Calculated properties

With DFT (r2SCAN), we obtain for an added Co atom in HfB₂ (hafnium diboride) [P6/mmm, #191] (on a B site, having kicked out the B atom) a magnetic moment of Co of 0 μB, a relaxation volume of 21.2 Å³ and a shortest Co-B distance of 1.92 Å.

With DFT-PBEsol, we obtain for the solute Co on the (111) surface of Ir (iridium) [Fm-3m, #225] (Co adsorbed against a close-packed step (type B, triangular microfacet), adatom spacing 8.1 Å along the step, unreconstructed vicinal (332) with 12.5 Å terraces) a magnetic moment of Co of 1.8 μB.

With DFT (r2SCAN), we obtain for Co on Os's site at the I2 stacking fault on (0001) in Os [P63/mmc] a magnetic moment of Co (on the site nearest the fault plane) of 1.41 μB and a magnetic moment of Co (far from the fault) of 1.32 μB.

With r2SCAN+rVV10 on rescaled PBEsol geometries, we obtain for the solute Co on the (0001) surface of Ru (ruthenium) [P6₃/mmc, #194] (unreconstructed vicinal (01-19) surface, close-packed A-type step (square microfacet), alternating A and B steps, average terrace width 10.5 Å, one Co per 8.1 Å of step length, Co adatom at an hcp hollow site on the terrace) (remark: this functional magnetizes the slab; a lower electronic state may be missing) a magnetic moment of Co of 2.1 μB.